{"formula": "Mg₃Ag₂Ga₉", "sg": "Immm", "case": "(121) face", "xc": "DFT (r2SCAN)", "work function [eV]": 4.15}